Relaxed structures from a DFT study of Ga on P's site at the In core of the 90° Shockley partial in InP (F-43m)

They can include metastable forms and reference structures, such as a clean host or a free molecule. Learned potentials proposed many of the starting structures, and made any amorphous part.

The defect in the dipole's cell (GaIn288P287), relaxed in r2SCAN:
576
Lattice="20.4103 -20.5032 0.021 22.9027 20.5032 -0.0398 0 0 16.707" pbc="T T T"
In 23.639 -16.659 0.018
In 18.704 -13.245 0.011
P 11.418 -10.684 0.026
P 28.303 -7.246 -0.003
In 30.705 -6.421 0.019
In 8.992 -6.335 0.02
P 30.785 -3.855 0.005
P 37.704 -3.929 -0.001
P 8.966 -3.775 0.027
In 4 -2.975 0.015
In 1.155 0.428 0.008
P 36.882 2.928 -0.006
P 17.392 6.388 -0.006
P 24.585 6.421 -0.01
P 31.877 6.353 0.04
In 19.788 7.25 -0.011
In 34.304 7.239 -0.005
In 27.008 7.27 -0.002
P 12.654 9.811 -0.016
P 19.83 9.808 -0.001
P 27.058 9.833 -0.005
In 15.049 10.636 0.028
In 22.228 10.682 -0.011
In 29.48 10.697 0.01
P 22.194 13.243 -0.015
P 29.474 13.263 -0.01
In 17.402 14.027 -0.005
In 24.601 14.104 -0.019
P 24.485 16.662 -0.033
In 19.653 17.491 -0.029
P 3.587 -0.436 0.077
In 8.591 0.53 0.073
In 31.859 3.776 0.112
P 15.014 13.183 0.085
In 33.19 -3.085 0.287
P 33.938 -0.615 0.902
P 36.011 -0.63 1.744
P 12.788 -3.835 2.009
P 30.044 -0.493 2.001
P 15.617 -0.403 1.956
P 22.913 -0.428 2.042
In 18.065 0.413 2.029
In 25.357 0.449 1.982
In 40.871 0.441 2.041
In 11.416 0.643 1.968
In 9.057 7.315 2.035
P 22.87 20.055 2.045
P 17.636 -17.516 2.092
In 20.048 -16.654 2.097
P 19.918 -14.1 2.095
P 27.081 -14.034 2.075
In 15.033 -13.286 2.101
In 22.323 -13.242 2.093
P 15.04 -10.711 2.099
P 22.287 -10.685 2.087
P 29.446 -10.649 2.077
In 31.86 -9.885 2.085
In 10.213 -9.782 2.119
In 17.463 -9.835 2.095
In 24.682 -9.813 2.088
P 17.519 -7.269 2.094
P 24.72 -7.258 2.081
P 31.848 -7.348 2.089
P 10.236 -7.201 2.111
In 12.694 -6.384 2.068
In 19.942 -6.41 2.086
In 27.117 -6.41 2.08
P 27.225 -3.853 2.069
P 5.271 -3.798 2.112
P 20.092 -3.849 2.083
In 36.522 -3.143 2.102
In 22.513 -2.971 2.069
In 29.622 -3.034 2.089
In 7.705 -2.892 2.118
In 15.246 -2.949 2.055
In 4.882 0.435 2.115
P 4.415 2.976 2.079
P 18.435 2.961 2.061
P 25.685 2.994 2.054
P 11.355 3.176 2.095
In 35.545 3.71 2.081
In 20.841 3.839 2.063
In 28.144 3.823 2.068
In 6.765 3.926 2.053
In 13.77 3.923 2.065
P 35.506 6.305 2.071
P 20.978 6.398 2.077
P 28.231 6.389 2.079
P 13.825 6.463 2.079
In 30.667 7.232 2.132
In 16.23 7.255 2.085
In 23.382 7.275 2.077
P 16.244 9.802 2.11
P 23.434 9.836 2.08
P 30.701 9.812 2.098
In 18.635 10.656 2.088
In 25.848 10.702 2.08
P 18.594 13.21 2.091
P 25.832 13.266 2.073
In 20.982 14.083 2.074
In 28.253 14.141 2.076
P 20.856 16.64 2.058
In 23.246 17.509 2.051
In 34.231 -6.535 2.22
P 7.369 -0.334 2.198
P 33.029 2.881 2.25
P 34.172 -3.997 2.409
In 32.349 0.415 2.646
In 28.818 0.43 4.032
In 37.099 0.421 3.994
In 11.63 -2.961 4.117
P 12.302 -0.47 4.066
P 19.247 -0.424 4.147
P 26.429 -0.432 4.117
P 39.582 -0.443 4.058
In 1.175 0.429 4.145
In 21.703 0.434 4.131
P 14.904 2.981 4.138
P 22.045 2.983 4.143
P 36.853 2.962 4.15
In 39.297 3.825 4.132
In 24.469 3.853 4.141
P 10.232 6.558 4.149
P 24.463 16.652 4.143
In 19.652 17.521 4.133
P 21.24 -17.525 4.183
In 23.639 -16.663 4.186
P 16.281 -14.121 4.183
P 23.509 -14.108 4.182
In 18.7 -13.256 4.18
In 25.897 -13.236 4.181
P 11.422 -10.698 4.199
P 18.68 -10.696 4.176
P 25.851 -10.685 4.176
In 28.244 -9.851 4.17
In 13.845 -9.811 4.189
In 21.091 -9.834 4.174
P 21.141 -7.275 4.168
P 28.247 -7.311 4.171
P 13.882 -7.239 4.185
In 30.662 -6.584 4.184
In 16.315 -6.374 4.176
In 23.542 -6.398 4.166
In 9.036 -6.258 4.199
P 30.643 -4.061 4.162
P 37.715 -3.905 4.202
P 16.433 -3.804 4.174
P 23.682 -3.842 4.156
P 9.061 -3.651 4.21
In 3.968 -2.983 4.184
In 18.891 -2.971 4.164
In 26.085 -2.978 4.153
P 3.592 -0.437 4.155
In 14.695 0.418 4.171
P 29.344 2.948 4.178
P 7.855 3.121 4.172
In 17.296 3.834 4.16
In 10.21 4.035 4.198
P 31.873 6.344 4.244
P 17.396 6.391 4.175
P 24.597 6.416 4.157
In 19.793 7.249 4.168
In 34.307 7.222 4.167
In 12.648 7.301 4.167
In 27.019 7.277 4.162
P 12.642 9.84 4.17
P 19.828 9.805 4.173
P 27.075 9.845 4.164
In 15.053 10.618 4.206
In 22.224 10.678 4.168
In 29.499 10.725 4.177
P 22.187 13.236 4.162
P 29.512 13.306 4.164
In 17.403 14.043 4.185
In 24.591 14.096 4.157
In 31.842 3.767 4.333
P 15.033 13.157 4.261
In 8.362 0.603 4.403
In 32.93 -3.12 4.488
P 32.25 -0.631 5.126
In 10.802 0.611 5.777
P 30.168 -0.624 5.944
P 36.134 -0.505 6.14
In 40.843 0.423 6.147
P 17.536 -7.263 6.249
P 20.104 -3.847 6.239
In 29.583 -3.118 6.235
In 22.522 -2.97 6.244
P 22.902 -0.426 6.218
In 25.318 0.464 6.223
P 18.472 2.973 6.246
P 25.664 3.007 6.24
P 11.41 3.067 6.205
In 20.875 3.841 6.239
In 13.803 3.876 6.24
In 28.109 3.854 6.237
P 13.825 6.429 6.238
In 9.04 7.324 6.25
In 23.394 7.268 6.247
P 25.809 13.241 6.246
In 20.983 14.094 6.247
In 28.225 14.101 6.246
P 20.85 16.653 6.226
In 23.242 17.52 6.229
P 22.879 20.071 6.19
P 17.609 -17.531 6.263
In 20.026 -16.67 6.268
P 19.905 -14.113 6.271
P 27.07 -14.052 6.286
In 22.311 -13.253 6.269
In 15.079 -13.249 6.276
P 15.065 -10.687 6.27
P 22.278 -10.693 6.265
P 29.44 -10.64 6.269
In 31.853 -9.867 6.286
In 10.219 -9.782 6.285
In 17.484 -9.824 6.263
In 24.671 -9.818 6.26
P 24.706 -7.265 6.258
P 31.848 -7.326 6.296
P 10.236 -7.196 6.286
In 19.955 -6.405 6.253
In 27.105 -6.432 6.259
In 12.68 -6.331 6.278
P 27.188 -3.88 6.255
P 5.211 -3.848 6.271
P 12.749 -3.747 6.295
In 36.517 -3.052 6.276
In 7.622 -2.929 6.278
In 15.249 -2.929 6.288
P 6.999 -0.437 6.326
In 4.63 0.422 6.306
In 18.107 0.425 6.284
P 4.37 2.98 6.272
In 35.64 3.833 6.281
In 6.733 3.9 6.283
P 20.991 6.401 6.252
P 28.221 6.412 6.259
P 35.558 6.391 6.257
In 16.224 7.25 6.268
In 30.656 7.26 6.307
P 16.242 9.799 6.294
P 23.433 9.827 6.254
P 30.699 9.832 6.272
In 18.636 10.649 6.262
In 25.845 10.681 6.253
P 18.602 13.201 6.264
In 34.242 -6.526 6.364
P 15.654 -0.386 6.376
P 33.216 2.935 6.432
P 34.197 -3.982 6.483
In 33.85 0.461 6.821
P 10.52 -0.469 8.084
P 26.612 -0.417 8.244
In 29.107 0.441 8.184
In 37.378 0.395 8.174
In 28.263 -9.784 8.349
P 13.905 -7.256 8.337
P 21.141 -7.264 8.347
In 16.34 -6.409 8.343
In 23.545 -6.389 8.347
P 16.488 -3.854 8.331
P 23.692 -3.827 8.336
In 18.928 -2.992 8.337
In 11.278 -2.932 8.282
In 26.095 -2.947 8.335
P 19.356 -0.457 8.317
P 39.772 -0.455 8.289
In 21.754 0.442 8.312
P 36.884 2.925 8.349
P 7.921 2.989 8.339
P 22.058 2.991 8.333
P 29.375 2.98 8.306
P 14.998 3.112 8.332
In 39.304 3.832 8.33
In 10.275 3.919 8.304
In 17.371 3.905 8.339
In 24.474 3.868 8.333
P 24.591 6.422 8.343
P 10.24 6.465 8.31
In 34.305 7.239 8.349
In 12.646 7.261 8.327
In 19.828 7.285 8.343
P 12.646 9.803 8.337
P 27.052 9.825 8.348
In 22.239 10.695 8.343
P 29.444 13.241 8.344
P 22.191 13.251 8.339
In 17.401 14.027 8.348
In 24.597 14.103 8.335
P 24.467 16.659 8.321
In 19.655 17.491 8.325
P 21.213 -17.529 8.364
In 23.604 -16.657 8.372
P 16.29 -14.116 8.366
P 23.503 -14.097 8.363
In 18.707 -13.25 8.364
In 25.879 -13.186 8.354
P 11.419 -10.682 8.38
P 18.682 -10.689 8.355
P 25.866 -10.637 8.351
In 13.848 -9.823 8.357
In 21.092 -9.826 8.354
P 28.299 -7.234 8.352
In 8.957 -6.38 8.377
In 30.705 -6.419 8.371
P 30.785 -3.853 8.358
P 37.706 -3.928 8.353
P 8.857 -3.825 8.38
In 3.977 -2.984 8.37
P 3.544 -0.446 8.432
In 1.121 0.421 8.365
In 8.146 0.412 8.424
P 17.437 6.448 8.352
P 31.877 6.355 8.393
In 27.013 7.265 8.351
P 19.843 9.836 8.354
In 15.043 10.632 8.382
In 29.473 10.679 8.364
P 15.012 13.181 8.439
In 14.526 0.598 8.495
In 31.858 3.777 8.464
In 33.191 -3.084 8.64
P 33.94 -0.615 9.257
In 12.049 0.605 9.777
P 36.014 -0.631 10.098
P 12.762 -3.739 10.294
In 25.369 0.453 10.339
P 27.071 -14.046 10.422
P 15.048 -10.719 10.442
P 22.285 -10.684 10.443
P 29.439 -10.645 10.425
In 31.855 -9.884 10.436
In 17.469 -9.84 10.445
In 24.679 -9.809 10.443
P 17.528 -7.274 10.441
P 24.718 -7.253 10.435
P 31.847 -7.347 10.442
In 19.948 -6.41 10.437
In 27.114 -6.402 10.437
In 12.683 -6.318 10.388
P 20.103 -3.848 10.434
P 27.222 -3.845 10.424
In 22.521 -2.964 10.423
In 29.621 -3.031 10.442
In 15.281 -2.938 10.396
P 30.038 -0.489 10.353
P 15.895 -0.446 10.409
P 22.928 -0.421 10.401
In 18.263 0.422 10.43
In 40.88 0.438 10.408
P 4.381 2.974 10.431
P 11.416 3.045 10.374
P 18.495 2.98 10.425
P 25.69 2.999 10.413
In 35.545 3.709 10.434
In 28.148 3.827 10.424
In 6.735 3.909 10.391
In 13.777 3.944 10.397
In 20.885 3.854 10.428
P 35.507 6.304 10.424
P 20.999 6.411 10.432
P 28.234 6.393 10.435
P 13.835 6.48 10.429
In 9.043 7.321 10.377
In 16.24 7.267 10.44
In 23.399 7.282 10.434
P 23.438 9.84 10.434
In 18.639 10.665 10.444
In 25.849 10.698 10.436
P 18.595 13.217 10.447
P 25.82 13.258 10.428
In 20.983 14.088 10.432
In 28.238 14.124 10.438
P 20.856 16.644 10.416
In 23.247 17.511 10.413
P 22.884 20.06 10.431
P 17.635 -17.52 10.452
In 20.045 -16.657 10.461
P 19.916 -14.103 10.453
In 15.035 -13.293 10.451
In 22.32 -13.243 10.454
In 10.218 -9.774 10.474
P 10.239 -7.189 10.461
P 5.235 -3.82 10.47
In 36.523 -3.143 10.457
In 7.661 -2.925 10.512
In 4.778 0.428 10.506
In 30.671 7.236 10.487
P 16.247 9.813 10.465
P 30.706 9.816 10.453
In 34.231 -6.536 10.574
P 7.221 -0.389 10.636
P 33.027 2.882 10.603
P 34.172 -3.998 10.763
In 32.346 0.415 10.997
P 12.325 -0.428 12.125
In 37.099 0.422 12.349
P 39.581 -0.442 12.419
In 28.817 0.432 12.39
In 10.227 3.998 12.435
P 21.244 -17.526 12.548
P 16.281 -14.121 12.537
P 23.511 -14.109 12.541
In 18.7 -13.255 12.538
In 25.898 -13.236 12.53
P 18.679 -10.696 12.532
P 25.851 -10.684 12.527
In 28.244 -9.851 12.523
In 13.844 -9.808 12.517
In 21.09 -9.833 12.53
P 21.14 -7.273 12.524
P 28.246 -7.31 12.524
P 13.883 -7.236 12.484
In 30.661 -6.583 12.537
In 16.32 -6.386 12.521
In 23.54 -6.395 12.522
P 30.642 -4.06 12.515
P 16.448 -3.823 12.514
P 23.681 -3.839 12.514
In 18.901 -2.975 12.514
In 26.084 -2.974 12.511
In 11.671 -2.895 12.465
P 26.428 -0.428 12.481
In 1.194 0.429 12.543
In 14.707 0.383 12.489
In 21.762 0.437 12.52
P 29.344 2.95 12.536
P 14.905 2.966 12.467
P 22.059 2.988 12.518
P 36.853 2.963 12.505
P 7.858 3.115 12.494
In 17.289 3.828 12.5
In 39.297 3.825 12.49
In 24.48 3.859 12.507
P 17.402 6.389 12.524
P 24.603 6.421 12.517
P 10.239 6.533 12.459
In 34.307 7.223 12.519
In 12.645 7.308 12.508
In 19.796 7.25 12.518
In 27.025 7.282 12.52
P 12.641 9.846 12.521
P 19.831 9.807 12.527
P 27.08 9.85 12.52
In 22.227 10.681 12.523
In 29.504 10.732 12.532
P 22.19 13.239 12.519
P 29.521 13.313 12.518
In 17.403 14.044 12.541
In 24.595 14.099 12.517
P 24.468 16.656 12.505
In 19.653 17.522 12.492
In 23.643 -16.665 12.555
P 11.422 -10.696 12.552
In 9.047 -6.242 12.555
P 37.715 -3.903 12.558
P 9.09 -3.637 12.562
In 3.975 -2.983 12.558
P 3.617 -0.434 12.602
P 19.331 -0.438 12.569
P 31.873 6.345 12.599
In 15.053 10.62 12.56
P 15.033 13.159 12.616
In 8.39 0.6 12.722
In 31.842 3.768 12.687
In 32.929 -3.12 12.841
P 32.249 -0.631 13.477
In 10.896 0.656 13.911
P 30.169 -0.626 14.298
P 36.128 -0.505 14.492
In 40.841 0.427 14.509
P 11.389 3.127 14.492
In 13.777 3.897 14.539
P 17.613 -17.526 14.621
In 20.033 -16.667 14.63
P 19.907 -14.11 14.629
P 27.086 -14.04 14.632
In 22.314 -13.252 14.627
In 15.075 -13.241 14.626
P 15.057 -10.679 14.612
P 22.278 -10.693 14.621
P 29.448 -10.651 14.613
In 31.856 -9.864 14.639
In 10.217 -9.779 14.639
In 17.479 -9.823 14.618
In 24.673 -9.821 14.613
P 17.529 -7.263 14.607
P 24.705 -7.267 14.612
P 31.848 -7.325 14.649
P 10.244 -7.197 14.635
In 12.698 -6.364 14.593
In 19.95 -6.408 14.61
In 27.105 -6.436 14.615
P 20.099 -3.852 14.6
P 27.188 -3.883 14.61
P 5.26 -3.82 14.63
P 12.781 -3.813 14.601
In 29.583 -3.12 14.588
In 36.515 -3.051 14.63
In 15.241 -2.965 14.617
In 22.518 -2.974 14.605
P 22.917 -0.433 14.614
In 18.068 0.416 14.638
In 25.328 0.464 14.598
P 4.412 2.979 14.627
P 18.434 2.963 14.603
P 25.668 3.007 14.605
In 20.846 3.835 14.6
In 35.639 3.835 14.634
In 6.769 3.917 14.613
In 28.111 3.855 14.597
P 13.831 6.445 14.579
P 20.981 6.395 14.608
P 28.222 6.414 14.616
P 35.556 6.393 14.61
In 9.065 7.309 14.574
In 16.228 7.254 14.612
In 23.387 7.268 14.603
P 16.246 9.801 14.646
P 23.435 9.829 14.608
P 30.699 9.834 14.627
In 18.639 10.649 14.616
In 25.849 10.691 14.608
P 18.605 13.201 14.619
P 25.827 13.253 14.601
In 20.985 14.094 14.604
In 28.247 14.124 14.603
P 20.853 16.653 14.583
In 23.246 17.521 14.589
P 22.875 20.07 14.564
In 34.242 -6.524 14.718
In 7.689 -2.905 14.656
P 15.607 -0.416 14.715
In 4.781 0.429 14.716
In 30.655 7.262 14.663
P 34.196 -3.981 14.837
P 7.197 -0.389 14.797
P 33.215 2.936 14.786
In 33.846 0.462 15.173
Ga 11.409 -0.365 16.283
In 29.113 0.438 16.542
In 37.37 0.398 16.525
P 39.758 -0.458 16.638
P 26.622 -0.425 16.608
In 10.287 3.961 16.622
P 21.24 -17.523 16.717
P 16.285 -14.106 16.719
P 23.517 -14.098 16.715
In 25.893 -13.187 16.705
P 18.676 -10.684 16.711
P 25.872 -10.639 16.703
In 13.849 -9.827 16.709
In 21.089 -9.826 16.709
In 28.273 -9.799 16.698
P 13.899 -7.265 16.687
P 21.137 -7.265 16.703
In 16.33 -6.406 16.702
In 23.543 -6.395 16.702
P 16.47 -3.851 16.693
P 23.691 -3.835 16.694
In 18.909 -3 16.692
In 26.095 -2.953 16.691
In 11.456 -2.91 16.678
P 19.294 -0.458 16.689
In 21.708 0.436 16.68
In 14.146 0.519 16.669
P 7.944 3.039 16.691
P 14.849 3.015 16.667
P 22.037 2.984 16.687
P 29.378 2.977 16.662
In 17.258 3.828 16.687
In 39.3 3.841 16.682
In 24.458 3.866 16.688
P 10.259 6.498 16.661
In 12.665 7.272 16.675
